First-principles data

20-µm-thick zinc-blende GaInN2 drift layer with a doping concentration of 2×10¹⁵ cm⁻³ / VASP (PBE) / voltage at breakdown: 50.7 V / log10 of the tunneling current density at breakdown: 2.14 A/cm² / electron drift velocity at breakdown: 3.79 10⁷ cm/s / hole ionization threshold: 1.20 eV
21-µm-thick zinc-blende BN drift layer with a doping concentration of 2×10¹⁵ cm⁻³ / VASP (PBE) / voltage at breakdown: 6560 V / field for an electron ionization rate of 10⁴ cm⁻¹: 7.30 MV/cm / hole ionization threshold: 6.45 eV
10 µm wurtzite BN layer with a doping concentration of 2×10¹⁶ cm⁻³ / VASP (mBJ) / voltage at breakdown: 5070 V / peak breakdown field: 7.78 MV/cm / electron drift velocity at breakdown: 1.14 10⁷ cm/s
20-µm-thick zinc-blende Al3GaN4 drift layer with a doping concentration of 4×10¹⁵ cm⁻³ / VASP (mBJ) / voltage at breakdown: 6180 V / peak breakdown field: 3.93 MV/cm / log10 of the tunneling current density at breakdown: -13.4 A/cm² / electron drift velocity at breakdown: 0.842 10⁷ cm/s
20 µm wurtzite AlGa3N4 layer with a doping concentration of 2.4×10¹⁶ cm⁻³ / VASP (mBJ) / voltage at breakdown: 2230 V / peak breakdown field: 4.65 MV/cm / log10 of the tunneling current density at breakdown: -6.96 A/cm² / hole ionization threshold: 5.23 eV
8 µm, 4×10¹⁵ cm⁻³ doped 2H-GaN drift layer / VASP (PBE) / voltage at breakdown: 1200 V / log10 of the tunneling current density at breakdown: -2.69 A/cm² / hole ionization threshold: 3.05 eV
Ga2AsP (1.4 µm, 1e15 cm⁻³ doping) / diode avalanche simulation with ionisation coefficients from HSE06-matched PBE bands and PBE phonons / voltage at breakdown: 58.4 V
lonsdaleite-structure carbon 10 microns thick with 1 × 10¹⁶ dopants per cm³ / VASP (mBJ) / voltage at breakdown: 1930 V / electron drift velocity at breakdown: 1.45 10⁷ cm/s
8 µm, 2×10¹⁵ cm⁻³ doped 2H-Al2GaInN4 drift layer / PBE bands corrected to HSE06 with PBE electron-phonon scattering, in energy-diffusion and device equations / voltage at breakdown: 2160 V / peak breakdown field: 2.85 MV/cm
10-µm 4H-SiC drift region doped at 1×10^16 cm^-3 / Quantum ESPRESSO (PBE) / voltage at breakdown: 1040 V / hole ionization threshold: 3.22 eV
Al3GaSb4 (0.65 µm, 1e15 cm⁻³ doping) / VASP (mBJ) / voltage at breakdown: 20.0 V / electron drift velocity at breakdown: 0.476 10⁷ cm/s / field giving 10⁴ impact ionizations per hole per centimeter: 0.308 MV/cm
InP (1.1 µm, 1e15 cm⁻³ doping) / VASP (PBE) / voltage at breakdown: 38.9 V / log10 of the tunneling current density at breakdown: 1.40 A/cm² / field giving 10⁴ impact ionizations per hole per centimeter: 0.300 MV/cm
20 µm of 3C-BP, doped to 3e15 cm⁻³ / PBE bands corrected to HSE06 with PBE electron-phonon scattering, in energy-diffusion and device equations / voltage at breakdown: 514 V / peak breakdown field: 0.770 MV/cm
1.1 µm of AlP, doped to 1e15 cm⁻³ / VASP (PBE) / voltage at breakdown: 62.2 V / electron-initiated impact ionisation threshold: 3.20 eV
10-µm-thick zinc-blende Al3GaN4 drift layer with a doping concentration of 2×10¹⁵ cm⁻³ / Quantum ESPRESSO (PBE) / voltage at breakdown: 2270 V / log10 of the tunneling current density at breakdown: -11.3 A/cm² / electron drift velocity at breakdown: 1.10 10⁷ cm/s / hole ionization threshold: 3.97 eV
AlGa3As3P (1.25 µm, 1e15 cm⁻³ doping) / VASP (PBE) / voltage at breakdown: 42.2 V / log10 of the tunneling current density at breakdown: -8.78 A/cm² / electron drift velocity at breakdown: 0.587 10⁷ cm/s / field giving 10⁴ impact ionizations per hole per centimeter: 0.348 MV/cm